Computed values

interstitial O near the interface of amorphous HfO2 on amorphous Al2O3, 4.4 Å into the amorphous HfO2 from interface 2, bonded to 1 Hf + 2 O at charge +2, bonded to 3 Hf at charge -2 by HISS (remark: one site in one model; not converged with the cell's size; the same calculation in HSE06 missed its lab check) → transition level above valence band of amorphous HfO2 (0/-2) 1.75 eV